Formula & Space group & System & lab value & Functional & Remark & Result \\
\hline
monoclinic In$_3$GaSe$_4$ & Pm & freestanding sheet, 2-layer-thick film & - & PBE+D3(BJ) & doubtful & electron affinity 4.60 eV \\
AlN(11$\bar{2}$0) slab & - & 6.3 Å thin film & AlN (P63mc): ionisation energy 9.5 eV (air-exposed epitaxial film, unchanged after sputter and anneal, synchrotron ARUPS) & PBE & - & valence band maximum below the vacuum level 5.83 eV \\
trigonal BaNa$_2$S$_2$ & P$\bar{3}$m1 & - & - & r²SCAN & - & cell length a 4.568 angstrom; c-axis length 7.458 angstrom \\
orthorhombic W$_2$MoSi$_6$(001) slab & C222 & 13.2 Å thin film & - & MACE-MPA-0 (machine-learned potential) & - & surface energy 1.79 J m⁻² \\
tetragonal Sr$_2$ZrTiO$_6$(100) slab & I4/m & 11.2 Å thin film & - & B3LYP & - & valence band maximum below the vacuum level 7.22 eV \\
CaCo2P2 & I4/mmm & (100) surface, 3.8 Å film & - & r²SCAN & - & computed band gap 0.00 eV \\
cubic Cs$_2$NaScF$_6$ & Fm$\bar{3}$m & - & - & LDA & - & heat of formation -3.55 eV/atom \\
wurtzite BeO(10$\bar{1}$0) slab & - & 7.0 Å thin film & BeO (P63mc): electron affinity 1.5 eV & LDA & - & electron affinity 0.74 eV \\